Computed values

Compound, System, Functional, Remark, Result
AlN (aluminium nitride), "Zn_Al center, lowest-energy configuration for each charge state", DD-r²SCAN, not checked against measurements, "lowest principal elastic dipole moment at charge -1 and EF = Ev (positive sign: defect expands the lattice) -0.1 eV; intermediate principal value of the force dipole tensor (elastic dipole, positive for dilation of the crystal) in the -1 charge state, EF at the valence band top 9.2 eV; most positive principal value of the elastic dipole tensor for charge state -1, Fermi level pinned at the VBM (positive for an expansive defect) 9.2 eV"
perovskite SrTiO3 with 1 Sn for Ti in 8 formula units, "stress-free, space group R3", HSE06 on r²SCAN+rVV10 geometries, not checked against measurements, calculated band gap Eg 3.7 eV
gas-phase reaction Al(N(CH3)2)2Cp → AlH(N(CH3)2)Cp + CH3NCH2, -, PBE0-D3(BJ), the same calculation in ωB97M-V missed its lab check on main-group barriers, activation enthalpy at 298 K (one step) 171.8 kJ mol⁻¹; entropy of activation at 298 K and 1 bar for a single step 1 J/(mol K)
gas-phase reaction BH2(CF3) → BH + CHF3, -, PBE0-D3(BJ), not checked against measurements, "enthalpy of activation at 298 K (one step) 396.0 kJ mol⁻¹; ΔS‡ (298 K, 1 bar), one step 4 J/(mol K)"